DFT results

At the r2SCAN level, ScNiRh2 (space group P4/mmm) shows a states at the Fermi level per eV per atom of its element (Sc 3d) of 0.43, a states at the Fermi level per eV per atom of its element (Ni 3d) of 0.94 and a states at the Fermi level per eV per atom of its element (Rh 4d) of 0.96.

According to r2SCAN, tetragonal YNiRhGa₂ (space group P4/nmm, #129) has a states at the Fermi level per eV per atom of its element (Y 4d) of 0.72, a states at the Fermi level per eV per atom of its element (Ni 3d) of 0.47, a states at the Fermi level per eV per atom of its element (Rh 4d) of 0.27, a states at the Fermi level per eV per atom of its element (Ga 4s) of 0.034 and a states at the Fermi level per eV per atom of its element (Ga 4p) of 0.40.

According to r2SCAN, tetragonal BaPtZnGe₂ (space group I-4m2, #119) has a states at the Fermi level per eV per atom of its element (Ba 5d) of 0.42, a states at the Fermi level per eV per atom of its element (Pt 5d) of 0.33, a states at the Fermi level per eV per atom of its element (Zn 3d) of 0.018, a states at the Fermi level per eV per atom of its element (Ge 4s) of 0.046 and a states at the Fermi level per eV per atom of its element (Ge 4p) of 0.44.

At the r2SCAN+rVV10 level, monoclinic RbCuPaTe₄ (space group P2₁/m, #11) shows a states at the Fermi level per eV per atom of its element (Cu 3d) of 0.040, a states at the Fermi level per eV per atom of its element (Pa 6d) of 0.041, a states at the Fermi level per eV per atom of its element (Pa 5f) of 0.70, a states at the Fermi level per eV per atom of its element (Te 5s) of 0.004 and a states at the Fermi level per eV per atom of its element (Te 5p) of 0.081.